DFT results

Calculations on MoSeS (P3̄m1) with HSE06 + SOC yield an intrinsic electrical conductivity in the a direction divided by the relaxation time at 900 K of 0.0060 ×10¹⁸ per Ω m s and a conductivity-to-relaxation-time ratio (undoped, c direction, 900 K) of 0.0020 ×10¹⁸ per Ω m s.
With HSE06 + SOC, we obtain for SbSeI (Pnma) an intrinsic electrical conductivity in the a direction divided by the relaxation time at 900 K of 7.8e-05 ×10¹⁸ per Ω m s, an intrinsic σ/τ along b at 900 K of 0.00051 ×10¹⁸ per Ω m s and a conductivity-to-relaxation-time ratio (undoped, c direction, 900 K) of 0.00021 ×10¹⁸ per Ω m s.
Calculations on In₂GeSe₄ (C2/m) with r2SCAN + SOC (remark: The undoped crystal's own electrons and holes change the coefficient by 10 μV/K or more up to 10¹⁹ per cm³ at 600 K and up to 10²⁰ at 900 K, and the second set's often at heavier doping and lower temperature too. Those values, of which some even have their sign reversed, hang on the gap, and on giving electrons and holes the same relaxation time. r2SCAN usually makes a gap too narrow. HSE06 gives these bands a gap of 0.56 eV) yield an intrinsic electrical conductivity in the most conductive direction divided by the relaxation time at 300 K of 0.020 ×10¹⁸ per Ω m s, an intrinsic electrical conductivity in the most conductive direction divided by the relaxation time at 600 K of 0.87 ×10¹⁸ per Ω m s, an intrinsic electrical conductivity in the most conductive direction divided by the relaxation time at 900 K of 3.8 ×10¹⁸ per Ω m s, an undoped conductivity-to-relaxation-time ratio in the second most conductive principal direction at 300 K of 0.013 ×10¹⁸ per Ω m s, an undoped conductivity-to-relaxation-time ratio in the second most conductive principal direction at 600 K of 0.65 ×10¹⁸ per Ω m s and an undoped conductivity-to-relaxation-time ratio in the second most conductive principal direction at 900 K of 3.2 ×10¹⁸ per Ω m s.
Calculations on NaLi3Si6 (Pnma) with HSE06 + SOC yield an intrinsic electrical conductivity in the a direction divided by the relaxation time at 300 K of 0.00040 ×10¹⁸ per Ω m s, an intrinsic electrical conductivity in the a direction divided by the relaxation time at 600 K of 0.088 ×10¹⁸ per Ω m s, an intrinsic electrical conductivity in the a direction divided by the relaxation time at 900 K of 0.61 ×10¹⁸ per Ω m s, an intrinsic σ/τ along b at 300 K of 0.00026 ×10¹⁸ per Ω m s, an intrinsic σ/τ along b at 600 K of 0.069 ×10¹⁸ per Ω m s and an intrinsic σ/τ along b at 900 K of 0.57 ×10¹⁸ per Ω m s.